DFT results

Task: estimate the r2SCAN + spin-orbit coupling result for holes in the valence band of CaBi₂O₄ (C2/c) (remark: The holes are so heavy that they may hop rather than move in bands, which the calculation assumes).
Answer: highest power factor over relaxation time (300 K) 3.7 ×10¹⁰ W/(m K² s), highest power factor over relaxation time (600 K) 4.2 ×10¹⁰ W/(m K² s) and highest power factor over relaxation time (900 K) 4.5 ×10¹⁰ W/(m K² s)